Task: estimate the r²SCAN result for C1 Te1 Ti2 in R3m.
Answer: absorption of a small sphere in water (400 to 700 nm) 14 μm²/μm³ and absorption of a small sphere in water (700 to 1350 nm) 5.7 μm²/μm³